DFT results

Within MEAM (force field), Fe3Ni5 (space group Pmm2, No. 25) is found to have a lowest optical phonon frequency at Γ (imaginary shown as negative) of 138.3 cm⁻¹.

MgSnN2 (magnesium tin nitride) (space group R3m, No. 160) (biaxially strained by +3% in the (11-20) plane) was studied in LDA, where its lowest optical phonon frequency at Γ (imaginary shown as negative) equals 114.6 cm⁻¹.